O2/GaAs(100)-(2×2), As dimers with one H apiece, undissociated, 0.78 molecules/nm²; ωB97M-V//r²SCAN+rVV10 (remark: not checked against measurements; a bond of the surface opens); adsorption energy (negative if bound) -1.40 eV
SiHCl3 adsorbed on Si-terminated NbSi2(10-12) precovered with 16.3 F per nm², 1.53 nm² cell; optB88-vdW//rev-vdW-DF2 (remark: the same calculation in rev-vdW-DF2 missed its lab check on clean surfaces; the surface itself rearranges; the layer has a lower arrangement that the search missed; may include a further rebuilding of the surface); adsorption energy E_ads (negative = bound) -0.44 eV
SiMe3(NMe2) adsorbed on α-cristobalite SiO2(101) with 4.9 NH2 per nm², undissociated, 0.61 molecules/nm²; rev-vdW-DF2//r²SCAN+rVV10 (remark: not checked against measurements; the surface is metastable, as it has a lower form); adsorption energy (negative if bound) -0.61 eV
AlI3 adsorbed on Al/Sc-terminated Al3Sc(111) precovered with 2.5 (MeCp) per nm², in-plane cell area 2.03 nm²; optB88-vdW//rev-vdW-DF2 (remark: the same calculation in rev-vdW-DF2 missed its lab check on clean surfaces; the surface itself rearranges; it may split as it lands; may include a further rebuilding of the surface); adsorption energy E_ads (negative = bound) -1.64 eV